{"formula": "BiIrO4", "sg": "P21/c", "xc": "r²SCAN", "crystal elongation from the Wulff construction": 1.27, "flatness of the Wulff construction": 1.432, "area fraction of the dominant facet family in the Wulff shape [%]": 41, "surface energy weighted by Wulff facet area fractions [J m⁻²]": 0.71, "energy of formation for a particle 5 nanometres in size [eV per atom]": -0.935, "Wulff crystal sphericity": 0.86}
{"formula": "CsGaS3", "sg": "P21/c", "xc": "r²SCAN+rVV10", "crystal elongation from the Wulff construction": 2.89, "flatness of the Wulff construction": 1.06, "area fraction of the dominant facet family in the Wulff shape [%]": 49, "surface energy weighted by Wulff facet area fractions [J m⁻²]": 0.27, "energy of formation for a particle 5 nanometres in size [eV per atom]": -0.944, "Wulff crystal sphericity": 0.81}
{"formula": "GaF3 (gallium trifluoride)", "sg": "R-3c", "xc": "r²SCAN+U", "crystal elongation from the Wulff construction": 1.05, "flatness of the Wulff construction": 1, "area fraction of the dominant facet family in the Wulff shape [%]": 28, "surface energy weighted by Wulff facet area fractions [J m⁻²]": 0.88, "energy of formation for a particle 5 nanometres in size [eV per atom]": -2.840, "Wulff crystal sphericity": 0.96}
{"formula": "olivine-type Mn2SiS4", "sg": "Pnma", "xc": "r²SCAN+rVV10", "crystal elongation from the Wulff construction": 1.09, "flatness of the Wulff construction": 1.27, "area fraction of the dominant facet family in the Wulff shape [%]": 32, "surface energy weighted by Wulff facet area fractions [J m⁻²]": 0.60, "energy of formation for a particle 5 nanometres in size [eV per atom]": -0.881, "Wulff crystal sphericity": 0.92}
{"formula": "chalcopyrite copper aluminium diselenide", "xc": "r²SCAN+rVV10", "crystal elongation from the Wulff construction": 1.23, "flatness of the Wulff construction": 1, "area fraction of the dominant facet family in the Wulff shape [%]": 39, "surface energy weighted by Wulff facet area fractions [J m⁻²]": 0.64, "energy of formation for a particle 5 nanometres in size [eV per atom]": -0.627, "Wulff crystal sphericity": 0.924}
{"formula": "YMoF6", "sg": "R-3", "xc": "r²SCAN+U", "crystal elongation from the Wulff construction": 1, "flatness of the Wulff construction": 1.15, "surface energy weighted by Wulff facet area fractions [J m⁻²]": 0.74, "energy of formation for a particle 5 nanometres in size [eV per atom]": -3.482}
{"formula": "Li3Mn(IO3)6", "sg": "P-1", "xc": "r²SCAN", "crystal elongation from the Wulff construction": 1.07, "flatness of the Wulff construction": 1.11, "area fraction of the dominant facet family in the Wulff shape [%]": 22}
{"formula": "UFeGa", "sg": "P-62m", "xc": "r²SCAN", "crystal elongation from the Wulff construction": 1.01, "flatness of the Wulff construction": 1, "area fraction of the dominant facet family in the Wulff shape [%]": 39, "surface energy weighted by Wulff facet area fractions [J m⁻²]": 1.44, "energy of formation for a particle 5 nanometres in size [eV per atom]": 0.059, "Wulff crystal sphericity": 0.96}
{"formula": "Ruddlesden-Popper Eu3Ti2O7", "xc": "r²SCAN", "crystal elongation from the Wulff construction": 1, "flatness of the Wulff construction": 1.13, "area fraction of the dominant facet family in the Wulff shape [%]": 36, "surface energy weighted by Wulff facet area fractions [J m⁻²]": 1.10, "energy of formation for a particle 5 nanometres in size [eV per atom]": -3.285, "area fraction of {001} facets in the Wulff shape [%]": 35.5}
{"formula": "SbS", "sg": "P-3m1", "xc": "r²SCAN+D4", "crystal elongation from the Wulff construction": 1, "flatness of the Wulff construction": 2.6}
{"formula": "Ta3GeC2", "sg": "P63/mmc", "xc": "r²SCAN", "crystal elongation from the Wulff construction": 1.16, "flatness of the Wulff construction": 1, "area fraction of the dominant facet family in the Wulff shape [%]": 47, "surface energy weighted by Wulff facet area fractions [J m⁻²]": 1.902, "energy of formation for a particle 5 nanometres in size [eV per atom]": -0.354, "Wulff crystal sphericity": 0.93}
{"formula": "Sc4GeSe3", "sg": "I4/mmm", "xc": "r²SCAN+rVV10", "crystal elongation from the Wulff construction": 1.05, "flatness of the Wulff construction": 1, "surface energy weighted by Wulff facet area fractions [J m⁻²]": 0.80, "energy of formation for a particle 5 nanometres in size [eV per atom]": -1.541, "Wulff crystal sphericity": 0.82}